Within DFT (PBE), the (010) surface of HfTiSi4 (space group Amm2) (7.2 Å film) is found to have a surface energy per unit area of 1.92 J m⁻².

Ge substituting for P (site 2 of 3) in In2Al2P3Sb (space group Pm) (1 in 12) was studied in DFT (PBEsol), where its energy of substitution equals 1.48 eV.

Measurements on the (110) surface of GaP (F-43m) find a surface energy of 1.9 J/m² (zinc-blende, (110) face). the zinc-blende gallium(III) phosphide (110) surface (space group No. 216) (11.7 Å thick film) was studied in DFT (PBEsol) (remark: doubtful: it includes the strain energy of another functional's geometry), where its surface energy per unit area equals 0.87 J m⁻².

A nanosheet of monoclinic HfTiS2Se2 (space group No. 8) (layer number N = 1) was studied in r2SCAN+rVV10, where its cleaving energy equals 0.31 J m⁻².

Within r2SCAN meta-GGA, the trigonal ordered Si0.5Ge0.25Sn0.25 (11-20) surface (space group No. 156) (H-capped slab of thickness 8.2 Å) is found to have a VBM depth below vacuum of 4.81 eV.

Within DFT (PBE), tetragonal HfZrSi2O8 (space group No. 82) is found to have a density of 6.271 g/cm^3, a mean NN distance of 1.746 angstrom, a unit-cell parameter a of 4.763 angstrom, a c of 10.60 angstrom and a mean interatomic distance between silicon and its 4 nearest neighbouring atoms of 1.665 angstrom.

Within DFT-LDA, the NiAs-type nickel monoantimonide (10-10) surface (10.2 Å thick film) is found to have an electronic density of states near the Fermi level (within about 0.2 eV) of 0.629 states/eV per atom.

Within DFT (PBEsol), the (100) surface of SrAg2As2 (space group P4/nmm) (8.8 Å film) is found to have a surface energy per unit area of 0.81 J m⁻².

The (110) surface of rock-salt ZrN (space group Fm-3m) (9.8 Å film) was studied in PET-OMAD-S (machine-learned potential), where its surface energy per unit area equals 2.83 J m⁻².

Within PET-MAD-S 1.6 (machine-learned potential), cubic ordered Cs0.75Rb0.25F (space group No. 221) is found to have a G_VRH of 11.95 GPa, a VRH Young's modulus of 30.94 GPa, a highest Γ-point phonon frequency of the simulation cell of 153.8 cm⁻¹, a mixing energy relative to RbF and CsF in the Fm-3m structure of 13.52 meV atom⁻¹, a Poisson's ratio νH in the Hill approximation of 0.295 and an isotropic aggregate VP of 3.039 km/s.

Within r2SCAN meta-GGA, the orthorhombic Ag2PdO2 (100) surface (space group No. 71) (10.7 Å thick film) is found to have a mean NN distance of 2.131 angstrom, a z_max − z_min of the slab's atomic positions of 8.915 angstrom and a closest atom–atom distance of 1.991 angstrom.

Within r2SCAN+D3(BJ), a nanosheet of rhombohedral InGaSSe (space group No. 160) (2-layer stack) (remark: doubtful) is found to have an electron affinity χ of 4.83 eV.